Computed values

The neutral Nb vacancy (V_Nb) (site 3 of 3) in TaNbCN (space group P3m1, No. 156) (48-atom cell) was studied in rev-vdW-DF2, where its DOS within ~0.4 eV of E_F equals 0.350 states/eV per atom. Within WC, the neutral S vacancy (V_S) (next to 5 Cd and 1 Zn) in Cd7ZnS8 (space group Imm2, No. 44) (32-atom cell, from the pure elements) (remark: doubtful: it includes the strain energy of another functional's geometry) is found to have a formation enthalpy of 2.40 eV.